Calculated properties

With r2SCAN meta-GGA, we obtain for a Ta2VRe2(110) slab in P4/mmm a work function of 4.76 eV.

With r2SCAN+rVV10, we obtain for the (110) surface of BaAu2Bi2 in I4/mmm a work function of 3.76 eV.

With r2SCAN+rVV10, we obtain for a Th3Sn2S3(112) slab in I4/mmm a work function of 3.21 eV.

Calculations on the (01-12) surface of Cu5Al9TiS20 in R-3m with r2SCAN meta-GGA yield a work function of 5.73 eV.

Calculations on a Mg3B4O(01-15) slab in R-3m with r2SCAN meta-GGA yield a work function of 3.45 eV.

Calculations on an In3SbTe2(105) slab in Immm with r2SCAN+rVV10 yield a work function of 4.52 eV.

With r2SCAN meta-GGA, we obtain for the (021) surface of BaPd3Sb4 in Cmcm a work function of 3.77 eV.

With r2SCAN meta-GGA, we obtain for the (010) surface of LaIr2B2 in Fddd a work function of 3.98 eV.

With r2SCAN meta-GGA, we obtain for a Ta6O(130) slab in Fddd a work function of 4.39 eV.

Calculations on an AuSn2(01-12) slab in P-3m1 with r2SCAN+rVV10 yield a work function of 4.40 eV.

With r2SCAN meta-GGA, we obtain for the (111) surface of MoH2 in Fm-3m a work function of 4.41 eV.

Calculations on the (105) surface of TaMo2Si6 in I4/mmm with r2SCAN meta-GGA yield a work function of 4.79 eV.